- hexagonal Sr$_{3}$SnO in P6$_{3}$/mmc, #194: r2SCAN density 4.78 g/cm3, ΔE vs. competing phases 14 meV per atom, cohesion energy 3.98 eV per atom [observed: Sr3SnO (perovskite type, Pm-3m): density 4.78 g/cm³]
- Li3MgZnAl7Sb4Te8 in P1: r²SCAN+rVV10 density 4.22 g/cm3, ΔE vs. competing phases 19 meV per atom, cohesion energy 3.35 eV per atom
- orthorhombic ScTi$_{3}$Pt$_{3}$AuGe$_{4}$ in Pmm2, #25: r2SCAN density 9.61 g/cm3, ΔE vs. competing phases 32 meV per atom, cohesion energy 5.40 eV per atom
- rhombohedral Zr$_{3}$N$_{2}$S$_{2}$ in R$\bar{3}$m, #166: r²SCAN+D4 density 5.43 g/cm3, ΔE vs. competing phases 171 meV per atom, N(E$_{F}$) 0.29 per eV per atom
- tetragonal Gd$_{2}$CuO$_{4}$ in I4/mmm, #139: r²SCAN+U+rVV10 density 8.29 g/cm3, ΔE vs. competing phases -9 meV per atom
- rhombohedral BaLa$_{3}$Sb$_{3}$ in R3c, #161: r²SCAN+rVV10 density 6.40 g/cm3, ΔE vs. competing phases 36 meV per atom, cohesion energy 4.65 eV per atom, N(E$_{F}$) 1.03 per eV per atom
- rhombohedral Ba$_{2}$SbF in R$\bar{3}$m, #166: r²SCAN+rVV10 density 5.39 g/cm3, ΔE vs. competing phases 264 meV per atom, cohesion energy 4.18 eV per atom
- tetragonal YOs$_{2}$B$_{2}$ in P4/nmm, #129: r2SCAN density 12.13 g/cm3, ΔE vs. competing phases 309 meV per atom, cohesion energy 6.78 eV per atom, N(E$_{F}$) 0.47 per eV per atom